Calculated properties

amorphous 32ZrO2–5GeO2–63TeO2 (mol%)
functional: r²SCAN+rVV10
remark: a learned potential made the glass
density: 5.222 g/cm³
Young's modulus: 55.9 GPa
mean coordination of the cations: 4.74
mean bond length: 2.014 Å
formation energy: -1.93 eV/atom

amorphous 66Ga2O3-34In2O3 (mol%)
functional: r²SCAN with HSE06's shift
remark: a learned potential made the glass
refractive index at 633 nm: 1.969

amorphous 75ZnO–25Ga2O3 (mol%)
functional: r²SCAN
remark: a learned potential made the glass
static dielectric constant: 11.8

a-Ge30As11Si10Se49
functional: HSE06
remark: a learned potential made the glass
theoretical gap without tail states: 1.95 eV

amorphous Sb56Ge8S36
functional: r²SCAN with HSE06's shift
remark: a learned potential made the glass; this method failed a lab check: Tauc gap, between like materials
theoretical Tauc gap: 0.527 eV

amorphous Si67B33 oxynitride with 33% N
functional: r²SCAN with HSE06's shift
remark: a learned potential made the glass
theoretical Tauc gap: 5.19 eV
refractive index at 633 nm: 1.624

amorphous 42.5Al2O3–34.5Y2O3–23HfO2 (mol%)
functional: r²SCAN+rVV10
remark: a learned potential made the glass
density: 5.087 g/cm³
Young's modulus: 139 GPa
mean coordination of the cations: 5.60
mean bond length: 2.087 Å
formation energy: -3.56 eV/atom

amorphous 40.3Al2O3–21La2O3–38.7SiO2 (mol%)
functional: a learned potential
density: 3.812 g/cm³
number density: 73.11 atoms/nm³
mean coordination of the cations: 4.935